Computed values

Formula, Symmetry, Method, Remark, Magnetic moment [μB/atom]
HgZnAsBr, "Pna21, No. 33", r²SCAN, -, 0.00
terbium chromate(V), "I41/amd, No. 141", r²SCAN+rVV10, 4f moments left out, 0.17
LiMgCdInTe4, "I-4, No. 82", HSE, -, 0.00
Sr2LaTi3O9, "P-3c1, No. 165", r²SCAN, -, 0.00
BeZn8As6, "P21, No. 4", r²SCAN, -, 0.00
Sc2HfN3, "P-3m1, No. 164", r²SCAN, -, 0.00
InMo(BO3)2, "R-3, No. 148", r²SCAN+U, -, 0.00
BaAu2O2, "I41/amd, No. 141", r²SCAN, -, 0.00
BaGa2O4, P63, r²SCAN, -, 0.00
Sc3S4, I4/mmm, r²SCAN+rVV10, -, 0.00
Na3C4S, P3m1, r²SCAN+rVV10, -, 0.00
TaNiIr, Pnma, r²SCAN, -, 0.00
Na7SrMgPd, P4mm, r²SCAN, -, 0.00
Hf2TiS6, "C2/m, No. 12", rev-vdW-DF2, -, 0.00
Ba2SrTe3, Immm, r²SCAN, -, 0.00
Tl3Sc3Te2Se4, "C2/m, No. 12", r²SCAN, -, 0.00